hydrogen-terminated silicon (110) surface (one H per topmost atom) after uptake of 0.8 HF per square nanometer, recoil ejection of SiHF from the surface, recoil: 6.557 eV to whole SiHF, direction: outward normal, Si-Si bonds to surface: 2, depth of group's Si below highest atom: 1.45 Å, cell: 1.25 nm², temperature: 0 K, one trajectory by r2SCAN molecular dynamics -> kinetic energy of SiHF along the surface normal at t = 10.3 fs 5.78 eV, kinetic energy of SiHF along the surface normal at t = 22.3 fs 4.04 eV, kinetic energy of SiHF along the surface normal at t = 35.8 fs 2.36 eV, kinetic energy of SiHF along the surface normal at t = 55.3 fs 0.99 eV, kinetic energy of SiHF along the surface normal at t = 86.8 fs 0.41 eV